First-principles data

At the DFT (LDA) level, Pd4Ag3Au (R-3m, rhombohedral) (remark: doubtful: it includes the strain energy of another functional's geometry) shows a formation energy referenced to the R-3m phases of PdAg and PdAu of -11.15 meV atom⁻¹.
According to r²SCAN+rVV10, Pd2AgAu (P2/m, monoclinic) (remark: doubtful: it includes the strain energy of another functional's geometry) has a formation energy referenced to the R-3m phases of PdAg and PdAu of -19.35 meV atom⁻¹.